Simulation summary

1. ScZn2Sn (P4/mmm): DFT-r2SCAN elastic constant (C11) 157 GPa, elastic constant (C12) 57.7 GPa, elastic constant (C13) 44.0 GPa, elastic constant (C33) 142 GPa, elastic constant (C44) 57.5 GPa, elastic constant (C66) 62.3 GPa
2. CaY2ScS4 (P2/m): DFT-r2SCAN elastic constant (C11) 159 GPa, elastic constant (C12) 46.0 GPa, elastic constant (C13) 62.3 GPa, elastic constant (C22) 158 GPa, elastic constant (C23) 64.3 GPa, elastic constant (C33) 142 GPa